At the PBEsol level, LiYSi (P6$_3$/mmc) shows a density of 3.61 g/cm³, an energy above competing phases of 72 meV/atom and a states at Fermi level of 0.31 per eV per atom.
According to r2SCAN, KHg$_2$ (P6/mmm) has a density of 7.85 g/cm³, a cohesive energy of 0.88 eV/atom and a states at Fermi level of 0.508 per eV per atom. As measured, KHg2 (α, KHg2 type, orthorhombic, Imma) has a density of 7.95 g/cm³.
At the r2SCAN+D4 level, rhombohedral GeSe shows a density of 5.42 g/cm³ and an energy above competing phases of 46 meV/atom. Experiment gives GeSe (orthorhombic, Pnma) a density of 5.52 g/cm³.
At the r2SCAN+rVV10 level, ZnGaSbTe (R3m) shows a density of 5.63 g/cm³ and a cohesive energy of 2.85 eV/atom.
According to r2SCAN, Ni14GaAs (P4/mmm) has a density of 9.25 g/cm³, an energy above competing phases of 45 meV/atom, a cohesive energy of 4.51 eV/atom and a states at Fermi level of 1.18 per eV per atom.
At the r2SCAN+rVV10 level, GaO(NO$_3$) (Pca2$_1$) shows a density of 3.55 g/cm³, an energy above competing phases of 53 meV/atom and a cohesive energy of 4.17 eV/atom.
According to r2SCAN+rVV10, Mg$_2$SeS (P-4m2) has a density of 2.74 g/cm³, an energy above competing phases of 48 meV/atom and a cohesive energy of 3.89 eV/atom.
At the r2SCAN level, SnGeSi$_2$ (I-42d) shows a density of 4.26 g/cm³, an energy above competing phases of 100 meV/atom and a cohesive energy of 4.01 eV/atom.
At the r2SCAN level, HfTiN$_2$ (Fd-3m) shows a density of 9.96 g/cm³, an energy above competing phases of 41 meV/atom, a cohesive energy of 7.05 eV/atom and a states at Fermi level of 0.39 per eV per atom.
At the r2SCAN+rVV10 level, WONI (Pnma) shows a density of 6.94 g/cm³, an energy above competing phases of 118 meV/atom and a cohesive energy of 5.30 eV/atom.
According to r2SCAN, PtBr$_2$ (Pnnm) has a density of 6.18 g/cm³, an energy above competing phases of 53 meV/atom and a cohesive energy of 3.05 eV/atom. In the lab, PtBr2 (phase not stated) shows a density of 6.65 g/cm³ (298 K) and a cohesive energy of 2.96 eV per atom (heats of formation).
According to r2SCAN, NiAs-type PtSb has a density of 12.59 g/cm³, an energy above competing phases of 12 meV/atom, a cohesive energy of 4.54 eV/atom and a states at Fermi level of 0.45 per eV per atom.